Calculated properties

Q: What does ωB97M-V//ωB97X-D3(BJ) give for the GeCl(NH₂)⁺ + Cl dissociation pathway of isolated GeCl₂(NH₂)⁺ (remark: not checked against measurements)?
A: The dissociation energy at 0 K is 3.73 eV.

Q: What does transition-state theory on HSE06-D3(BJ)//r2SCAN+rVV10 give for the reaction O-H* + HfCl4 → O-HfCl3* + HCl at a full inhibitor layer of 1,2,4-triazole (bound by triazole + OH* → C2H2N3* + H2O; 3.4 per nm²), less one molecule per cell, on amorphous SiO2 with 4.1 OH per nm² (1.45 nm² cell, gas at 10 Pa) (remark: not checked against measurements; one patch of a glass that a learned potential made; the slab has a lower form; with estimated vibrations)?
A: The Arrhenius activation energy of the reaction from the adsorbed state (250 °C) is 0.76 eV, the log10 of the rate constant of the reaction from the adsorbed state in s⁻¹ (250 °C) is 5.8, the log10 of the reverse rate constant in s⁻¹ (250 °C) is 5.9, the Arrhenius activation energy of desorption of the gaseous product (250 °C) is 0.39 eV, the log10 of the rate constant of desorption of the gaseous product in s⁻¹ (250 °C) is 11.9 and the log10 of the reaction probability per collision (250 °C) is 0.0.

Q: What does transition-state theory on HSE06-D3(BJ)//r2SCAN+rVV10 give for the reaction [C4H7O2]* + Hf(NMe2)4 → NMe2* + [C4H7O2]Hf(NMe2)3 (Hf(NMe2)4 = tetrakis(dimethylamido)hafnium) at a full inhibitor layer of butanoic acid (bound by nPrCOOH + NH2* → C4H7O2* + NH3; 4.3 per nm²) on amorphous Si₃N₄ with 4.3×10¹⁴ cm⁻² NH₂ and 4.3×10¹⁴ cm⁻² NH (A = 1.16 nm², P = 10 Pa) (remark: not checked against measurements; from a constrained structure, not a true saddle; its edge-sharing tetrahedra may be unusually reactive; one patch of a glass that a learned potential made; the slab has a lower form; with estimated vibrations)?
A: The Arrhenius activation energy of the reaction from the adsorbed state (250 °C) is 5.08 eV, the log10 of the rate constant of the reaction from the adsorbed state in s⁻¹ (250 °C) is -40.4 and the log10 of the reaction probability per collision (250 °C) is -53.1.

Task: estimate the scalar-relativistic ωB97M-V result for a two-atom system of uncharged Co and Ni in free space (zero of energy at infinitely separated atoms, lowest electronic state obtained) (remark: not checked against measurements).
Answer: interaction energy (0.25 Å apart) 8059.0 eV, interaction energy (0.3 Å apart) 5209.4 eV, interaction energy (0.35 Å apart) 3554.6 eV, interaction energy (0.4 Å apart) 2476.0 eV, interaction energy (0.45 Å apart) 1691.8 eV and interaction energy (0.5 Å apart) 1177.9 eV

Task: estimate the rev-vdW-DF2 result for Ru(η5-C5H5)2 adsorbed on clean Mo(110) (molecular adsorption, coverage 0.89 nm⁻²) (remark: the same calculation in r2SCAN+rVV10 missed its lab check; partly dissociated, with a bond stretched by over 18%).
Answer: adsorption energy (negative if bound) -3.59 eV

Task: estimate the PBE0-D3(BJ) result for the gas-phase reaction SbH2(nPr) → SbH3 + propene.
Answer: magnitude of the transition state's imaginary frequency 989 cm-1, C-H distance in the transition state (breaking bond) 1.360 Å, Sb-C distance in the transition state (breaking bond) 2.869 Å and Sb-H distance in the transition state (forming bond) 1.950 Å

Task: estimate the RPBE on r2SCAN+rVV10 geometries result for one V atom on free-standing graphene with a divacancy whose 4 rim atoms are replaced by N and O in turn (remark: not checked against measurements; leaving the opening costs more).
Answer: barrier to pass through the sheet from where it lands 0.22 eV

Q: What does transition-state theory with Eckart tunneling on ωB97M-V//ωB97X-D3(BJ) give for the gas-phase reaction Hf(N(CH3)2)3Cp + SiH3OH → Hf(N(CH3)2)3(OSiH3) + CpH (second reactant: a molecular model of a lone silanol, in its smallest model; surface modeled: silica) (remark: not checked against measurements)?
A: The log10 of the reaction probability per collision (100 °C, high-pressure limit) is -12.5, the log10 of the reaction probability per collision (200 °C, high-pressure limit) is -11.2, the log10 of the reaction probability per collision (300 °C, high-pressure limit) is -10.3 and the log10 of the reaction probability per collision (400 °C, high-pressure limit) is -9.7.

Q: What does DD-PBE0 give for N on O's site in amorphous In-Ga-Zn oxide (In:Ga:Zn = 10:1:1) (at an O site originally bonded to Ga at 1.86 Å, In at 2.18 Å, In at 2.24 Å, In at 2.28 Å) (remark: a learned potential made the glass; not checked against measurements, and a related check on crystals missed; one site in one model)?
A: The transition level below conduction band (+1/-1) is 1.18 eV and the transition level above valence band (+1/-1) is 1.63 eV.

Q: What does DFT (LDA) give for wurtzite Ga0.75Sc0.25N with Y on 12.5% of the cation sites (stress-free, one quasi-random Ga30Sc12Y6N48 cell, uniform polarization reversal through the layered hexagonal structure) (remark: the same calculation in r2SCAN+rVV10 missed its lab check; real films switch at far lower fields)?
A: The intrinsic coercive field from the path's steepest slope (forward) is 17.1 MV/cm and the intrinsic coercive field from the path's steepest slope (backward) is 17.0 MV/cm.

Q: What does detailed balance with unit sticking on r2SCAN+rVV10//rev-vdW-DF2 give for AlCl₃ adsorbate on the aluminum-terminated (001) face of θ-CuAl₂ (remark: the same calculation in rev-vdW-DF2 missed its lab check on binding energies)?
A: The log10 of the desorption rate constant in s⁻¹ (200 °C) is -2.2, the log10 of the desorption rate constant in s⁻¹ (300 °C) is 1.0 and the log10 of the desorption rate constant in s⁻¹ (400 °C) is 3.2.

Task: estimate the ωB97M-V//ωB97X-D3(BJ) result for the gas-phase dissociation Sn(OH)(dmamp)⁻ (rearranged) → Sn(OH) + dmamp⁻ (dmamp: 1-dimethylamino-2-methyl-2-propoxo) (remark: not checked against measurements).
Answer: dissociation energy at 0 K 2.29 eV

Q: What does r2SCAN + T-matrix and Boltzmann transport give for Ge on As's site in cubic BAs (F-43m) (charge -1, no free-carrier scattering, 1e20 defects/cm³, 300 K, relaxation-time approximation) (remark: this method missed its lab check on dopants that give free carriers; the change in the bonds probably reaches beyond the atoms calculated)?
A: The phonon frequency (below which 50% of the heat is carried) is 5.4 THz and the phonon mean free path (below which 50% of the heat is carried) is 600 nm.

Task: estimate the r2SCAN-D4/SMD//B3LYP-D4 with no outer waters and a literature proton hydration energy result for the dissociation of [Pd(OH)₃(H₂O)]⁻ into [Pd(OH)₄]²⁻ and H⁺ in water (remark: the same calculation in ωB97M-V/SMD missed its lab check; the method's mean absolute error on like measurements is 4.0 log units).
Answer: pKa at 25 °C 13.6

Task: estimate the harmonic transition-state theory on rev-vdW-DF2 result for CCH₂CH₂C* → CCH₂CHC* + H* on Ir(211) (remark: this method missed its lab check on barriers).
Answer: log10 of the forward rate constant in s⁻¹ (200 °C) 4.4, log10 of the forward rate constant in s⁻¹ (300 °C) 6.0, log10 of the forward rate constant in s⁻¹ (400 °C) 7.0 and log10 of the backward rate constant in s⁻¹ (300 °C, per site at unit coverages) 4.0

Q: What does DFT (r2SCAN) give for an H atom (neighbours Zn at 1.79 Å (which has 4 O), Ga at 1.95 Å (5 O); nearest O at 2.37 and 2.49 Å) at interstitial H (charge 0; as H on metal; nearest metals Zn at 1.8 Å, Ga at 1.9 Å, Ga at 2.8 Å, Ga at 2.8 Å and Zn at 3.1 Å) in a-In–Ga–Zn–O with cation ratio In:Ga:Zn = 1:3:2 (remark: a learned potential made the glass; this form is never the stable one in HSE06)?
A: The isotropic ¹H hyperfine coupling is 748 MHz, the principal ¹H hyperfine value (smallest in size) is 746 MHz, the principal ¹H hyperfine value (middle in size) is 746 MHz and the principal ¹H hyperfine value (largest in size) is 752 MHz.